DFT results

According to PBEsol, titanium niobium silicide (TiNbSi4) (space group Amm2) (uniaxially strained by -1.5% along [001]) has an electronic density of states near the Fermi level (within about 0.2 eV) of 0.407 states/eV per atom, an E_strain of 1.940 meV per atom and an axial stress under uniaxial loading (tensile positive) of -2.803 GPa.
At the r²SCAN level, cobalt platinum silicide (CoPt2Si6) (space group I4/mmm) shows an electronic density of states near the Fermi level (within about 0.2 eV) of 0.146 states/eV per atom.
At the r²SCAN level, MnGaSr2O5F (space group Pmmm) ([100]–[001] shear strain: +1.5%) (remark: not the ground state; doubtful) shows an electronic density of states near the Fermi level (within about 0.2 eV) of 0.041 states/eV per atom and a spin polarization P close to the Fermi level of -12.76 %.
According to PBE+D3(BJ), silver lead fluoride (AgPbF6) (space group P-1) has an electronic density of states near the Fermi level (within about 0.2 eV) of 0.506 states/eV per atom.